Computed values

When Ti5GaSn3 intermetallic (P63/mcm) is calculated with DFT (r2SCAN), the N(E_F) including spin-orbit coupling is 0.68 per eV per atom.
We ran r2SCAN+rVV10 on Ba2InBi2 intermetallic (Cmc21) and found that its N(E_F) including spin-orbit coupling is 0.33 per eV per atom.
We ran DFT (r2SCAN) on La4AgSnO (Cmcm) and found that its N(E_F) including spin-orbit coupling is 0.49 per eV per atom.
We ran r2SCAN+U+rVV10 on KPbCo2Br8 (R-3) and found that its N(E_F) including spin-orbit coupling is 0.64 per eV per atom.
When VPd8Pt2 intermetallic (C2/m) is calculated with DFT (r2SCAN), the N(E_F) including spin-orbit coupling is 1.02 per eV per atom.
When Nb5VSn2 intermetallic (P-4m2) is calculated with DFT (r2SCAN), the N(E_F) including spin-orbit coupling is 0.97 per eV per atom.
When Hf6ZnC4 (hafnium zinc carbide) (Cmcm) is calculated with DFT (r2SCAN), the N(E_F) including spin-orbit coupling is 0.29 per eV per atom and the E_coh (SOC) is 7.07 eV per atom.
We ran r2SCAN+U on Bi2MnPd3O8 (bismuth manganese palladium oxide) (P-1) and found that its N(E_F) including spin-orbit coupling is 0.26 per eV per atom.
We ran DFT (r2SCAN) on Hf2MnGa intermetallic (P4/mmm) and found that its N(E_F) including spin-orbit coupling is 0.19 per eV per atom.
When VRh4Pt4 intermetallic (I4/mmm) is calculated with DFT (r2SCAN), the N(E_F) including spin-orbit coupling is 0.76 per eV per atom and the E_coh (SOC) is 5.44 eV per atom.
When Pd3Cu2Au8 intermetallic (P2/m) is calculated with DFT (r2SCAN), the N(E_F) including spin-orbit coupling is 0.32 per eV per atom.
We ran r2SCAN+rVV10 on Sr8ZnBi5 intermetallic (I-4) and found that its N(E_F) including spin-orbit coupling is 0.16 per eV per atom.